Calculated properties

With r²SCAN on r²SCAN+rVV10 geometries, we obtain for one Ar atom in hydrogenated amorphous carbon (a-C:H) with 36% H (modelled as C96H54) (at one cell's bottleneck, in a ring of 21 C atoms, centred 1.32 Å from the nearest atom of the undisturbed glass, closest contact Ar to H 2.17 Å) (remark: not checked against measurements; the glass is a bond-switching model) an E_TS − E_gas for permeation (TS: highest point of the easiest path through the glass, gas: free-gas reference state) of 1.97 eV and a diffusion barrier (highest point on the lowest-barrier path through the glass, relative to the lowest-energy site) of 2.06 eV.